DFT results

Task: estimate the rev-vdW-DF2//r2SCAN+rVV10 result for bare Al(110) following iodine adsorption, 13.3 × 10¹⁴ cm⁻² I added (in-plane supercell area: 0.90 nm2) (remark: a rebuilt layer, which a real surface needn't reach; r2SCAN+rVV10 missed its lab check on level shifts).
Answer: work function 4.20 eV and change in work function from the unmodified surface -0.06 eV